N2NbTa (space group P-6m2) was studied in PET-OMAD-S (machine-learned potential), where its E_rel (reference: Amm2 ordering, 58% unlike pairs) equals 0.832 meV per atom.